Computed values

Formula; System; Functional; Remark; Quadrupole coupling C_Q of ⁶⁷Zn [MHz]; Field-gradient asymmetry η
Ga-Zn-O in the amorphous phase (Ga:Zn at. ratio 1:5); "Zn atom (bonded to 4 O; 3.82 Å from the defect) at an O vacancy holding one H (charge +1; as H on metal; the missing O was bonded to 1 Ga and 2 Zn; nearest metals Ga at 1.7 Å, Zn at 1.9 Å, Zn at 2.1 Å, Ga at 3.2 Å and Zn at 3.2 Å)"; r2SCAN; "such values missed their lab check; a learned potential made the glass; the sign means little, as η is near 1"; 24.9; 0.93